Calculated properties

- amorphous InGaZnO4 cooled from the melt at 270 K/ps, In atom (bonded to 6 O; 2.92 Å from the defect) at interstitial H (charge -1; as a hydroxyl; nearest metals Zn at 2.6 Å, In at 2.7 Å, In at 2.7 Å, In at 2.7 Å and In at 2.9 Å): r2SCAN (remark: not checked against measurements; a learned potential made the glass; it may ionize in a larger cell; metals trap two of the electrons, and in HSE06 such forms are almost never as stable as charge +1; without the cell's charged background, about 0.2 eV higher per unit of positive charge; with the core hole its sign may differ) initial-state In 1s binding-energy shift (relative to its element's mean in the defect-free film) -0.46 eV, initial-state In 1s binding-energy shift (relative to the same atom without the defect) -0.09 eV